Simulation summary

Cu3Au8In2 (Cmmm) by r2SCAN => ⟨ε2^inter⟩ (800–2500 nm) 44
Au4ZnIn (P2_1/m) by r2SCAN => ⟨ε2^inter⟩ (800–2500 nm) 41